Q: What does rev-vdW-DF2 give for CH2C(O)CHCHC(CC)CC* → CH2C(O)CHCC(CC)CC* + H* on Ru(10-11) (remark: not checked against measurements)?
A: The reaction energy with each species adsorbed separately is 0.07 eV.

Q: What does r2SCAN+rVV10 give for the etch step *Hf + *OH + HF(g) → *Hf-F + H2O(g) (HF turning OH into H2O) on aminated monoclinic HfO2(001), with 3.8 bridging NH2 and 3.8 bridging OH per nm² (1.06 nm² cell) (remark: not checked against measurements; other bonds change too; the surface is metastable, as it has a lower form)?
A: The ΔEr from isolated reactants to desorbed products is -0.32 eV, the reaction energy with products still adsorbed, relative to the separated reactants is -0.75 eV and the energy change on desorption of the gaseous product is 0.44 eV.

Task: estimate the rev-vdW-DF2//r2SCAN+rVV10 result for the reaction [C2H5O]* + HfI4 → I* + [C2H5O]HfI3 at a full inhibitor layer of ethanol (bound by EtOH → C2H5O* + ½ H2; 6.7 per nm²), less one molecule per cell, on pristine W(110) (simulation cell cross-section 1.48 nm²) (remark: not checked against measurements; the reference layer relaxed to a lower form; the separated products may be too high).
Answer: overall energy change of reaction from isolated reactants to isolated products -1.02 eV

Task: estimate the rev-vdW-DF2//r2SCAN+rVV10 result for the reaction OH* + aniline → NHPh* + H2O on hydroxylated monoclinic ZrO2(-111), with 4.5 bridging OH per nm² (1.33 nm² cell) (remark: not checked against measurements).
Answer: energy of the adsorbed products relative to the separated reactants -0.99 eV, overall energy change of reaction from isolated reactants to isolated products 0.13 eV and gaseous product desorption energy 1.11 eV

Task: estimate the optB88-vdW//rev-vdW-DF2 result for the reaction Al(CH3)* → Al* + CH3* on Al/Sc-terminated Al3Sc(111) (remark: this method puts whole depositions too far uphill).
Answer: reaction energy with each species adsorbed separately 0.29 eV

Q: What does rev-vdW-DF2 give for the reaction Mo(NH)(OH)* → Mo(OH)N* + H* on Mo/N-terminated β-Mo2N(001) (remark: this method puts whole depositions too far uphill)?
A: The reaction energy with each species adsorbed separately is 0.20 eV.

Task: estimate the rev-vdW-DF2 result for CH2CH2CHC* → CHCH2CHC* + H* on Ir(211) (remark: not checked against measurements).
Answer: reaction energy with each species adsorbed separately -0.30 eV

Task: estimate the r2SCAN+rVV10//rev-vdW-DF2 result for dissociation of adsorbed H2 into 2 adsorbed H atoms on Mo(110) at a Br precoverage of 6.2 nm⁻² (cell cross-section 1.12 nm^2) (remark: not checked against measurements).
Answer: reaction energy with each species adsorbed separately -1.12 eV